Simulation summary

compound, case, theory, remark, result
GaN, "Hg substituting for Ga (Hg(Ga)), charge 0, spin 1/2, about Cs symmetry, nucleus: Ga with 4 N at 1.92 to 1.95 Å, 4.79 Å from the atom with the most spin, mean of 2 alike", PBEsol on HSE06 geometries, the isotropic part lacks core polarization, "A_iso(⁶⁹Ga) -8.58 MHz; b(⁶⁹Ga) (axial hf term, A∥ = a + 2b) 0.82 MHz"
Sb monomer at a close-packed step on W(110), -, transition-state theory on RPBE with r²SCAN+rVV10's prefactor, the same calculation in r2SCAN+rVV10 missed its lab check on barriers, hop frequency per pathway for crossing the descending step at 25 °C 4.3 s⁻¹; hop frequency per pathway for crossing the descending step at 100 °C 920 s⁻¹; hop frequency per pathway for crossing the descending step at 250 °C 420000 s⁻¹; hop frequency per pathway for crossing the descending step at 400 °C 1.3e+07 s⁻¹
non-crystalline In-Ga oxide of metal composition In:Ga = 1:5, "Ga atom (bonded to 5 O; 2.72 Å from the defect) at interstitial H (charge -1; as H on metal; nearest metals Ga at 1.5 Å, In at 2.2 Å, Ga at 2.7 Å, Ga at 3.1 Å and Ga at 3.2 Å)", DFT (r2SCAN), "not checked against measurements; a learned potential made the glass; usually not the lowest form at this charge; without the cell's charged background, about 0.2 eV higher per unit of positive charge; with the core hole its sign may differ", "ΔE_B(Ga 1s, initial state) with respect to the pristine-film Ga average 0.29 eV; initial-state Ga 1s core-level shift (CLS) from the same atom's binding energy in the pristine structure 0.08 eV"
ferroelectric o-phase (Pca21) ZrO2 (001) layer between two grounded W (110) contacts, "10 cation layers in the film, W (bcc, Im-3m) strained to the film's in-plane lattice, sharp-interface monodomain model, P defined with respect to cubic fluorite", RPBE on r²SCAN+rVV10 geometries, not checked against measurements, normal component of the electric field within the film (negative if directed against the polarisation) 1.2 MV/cm
Mn monomer at a close-packed step on V(110), -, transition-state theory on RPBE with PBEsol's prefactor, the same calculation in r2SCAN+rVV10 missed its lab check on barriers; functionals disagree on its spin, edge-diffusion jump rate per path along the base of the step at 25 °C 1.1e+09 s⁻¹; edge-diffusion jump rate per path along the base of the step at 100 °C 5.9e+09 s⁻¹; edge-diffusion jump rate per path along the base of the step at 250 °C 3.9e+10 s⁻¹; edge-diffusion jump rate per path along the base of the step at 400 °C 1.1e+11 s⁻¹
the reaction SiHI* → SiI* + H* on Si/Ti-terminated Ti5Si3(0001), -, rev-vdW-DF2, the program warned about an electronic state, "length of the breaking Si-H bond in the transition state 2.91 Å; imaginary frequency of the transition state (magnitude, rigid slab) 369 cm^-1; transition-state net Bader charge of the adsorbate -1.44 e; zero-point energy correction to the forward activation energy -0.05 eV"
As-site-doped BAs (F-43m) with 5.7×10²⁰ Te atoms per cm³ (1.56% of that sublattice), "regularly spaced neutral dopants, constrained to the pristine r2SCAN cell, no SO coupling", HSE06 on r²SCAN geometries, not checked against measurements, number of free electrons per dopant atom 1; calculated band gap E_g of the undoped host 1.821 eV
non-crystalline In-Zn oxide of metal composition In:Zn = 1:2, "O atom (bonded to 2 In and 3 Zn; to 2 In and 2 Zn without the defect; 2.53 Å from the defect) at interstitial H (charge -1; as H on metal; nearest metals Zn at 1.6 Å, Zn at 1.9 Å, In at 2.2 Å, Zn at 3.0 Å and In at 3.4 Å)", HSE06 on r²SCAN geometries, such values missed their lab check; a learned potential made the glass; usually not the lowest form at this charge, ¹⁷O QCC (C_Q) 1.77 MHz